DFT results

Q: What does optB88-vdW give for ordered PbS₀.₂Se₀.₄Te₀.₄ in R3m (+2.4% biaxial strain in the (0001) plane)?
A: The volume is 32 Å³/atom.

Task: estimate the PBE result for Sc₂InN₃ in Immm (-1.2% uniaxial strain along [100]).
Answer: volume 12 Å³/atom

Q: What does PBEsol give for CSi₇ in Cm?
A: The N(E) within ~0.2 eV of EF is 0.068 states/eV per atom.

Task: estimate the PBE result for rock-salt PbTe in Fm-3m (-1% biaxial strain in the (110) plane) (remark: doubtful).
Answer: average electronic part of the relative permittivity 27.53 and long-wavelength refractive index n∞ averaged over polarisation directions 5.247
Experimentally, unstrained PbTe (Fm-3m) has a refractive index of 5.5 (infrared). Experimentally, unstrained PbTe (rock salt, Fm-3m) has an electronic permittivity of 32 (298 K).

Task: estimate the PET-OMat-S+D3(BJ) (machine-learned potential) result for ordered Sc₀.₈In₀.₂N in C2/m.
Answer: Hill shear modulus 135.8 GPa and E_Hill 331.8 GPa

Task: estimate the PBEsol result for BaHg2P2 in P-3m1.
Answer: N(E) within ~0.2 eV of EF 0.068 states/eV per atom, Hill shear modulus 24.75 GPa, E_Hill 65.51 GPa, C11 122.4 GPa, C12 38.11 GPa and C13 35.44 GPa

Task: estimate the SCAN result for YCoO₃ in R3c.
Answer: direction-averaged hole mass mh (harmonic mean) 2.291 m0

Q: What does PBE+D3(BJ) give for Al5P4As in I-4 (+2.4% uniaxial strain along [001])?
A: The theoretical minimum direct band gap is 1.786 eV.

Task: estimate the PBEsol result for ordered Sn₀.₁₂₅Si₀.₈₇₅C in P3m1 (-3% uniaxial strain along [0001], other dimensions held).
Answer: total (electronic + ionic) dielectric constant 11

Task: estimate the PBEsol+D3(BJ) result for CsSrCl₃ in Cmcm (remark: doubtful: it relaxed to a cell whose proportions differ from the given one's by over 8%).
Answer: volume 30 Å³/atom

Q: What does LDA give for TiSi2C3 in I-4m2 (+2% biaxial strain in the (001) plane)?
A: The volume is 11 Å³/atom.

Task: estimate the PBEsol result for Pd₂MnNiO₄ in P2/m (on the lattice of Pd2CoNiO4).
Answer: N(E) within ~0.2 eV of EF 0.480 states/eV per atom, spin polarisation near the Fermi level -15.30 % and maximum local spin moment 2.614 μ_B